DFT results

PBE0-D3(BJ) predicts that the gas-phase reaction Ge(vinyl)4 → Ge(vinyl)3 + vinyl has a Ge-C bond distance to the departing ligand in the reactant complex of 1.940 Å, a total bond order to the leaving ligand (Wiberg-Mayer analysis) of 0.88, a relaxed force constant of the breaking bond of 264 N/m, a q_Bader(LG), reactant (LG = leaving group) of -0.41 e and a bond snapping energy (electronic, unrelaxed fragments) of 378 kJ mol⁻¹.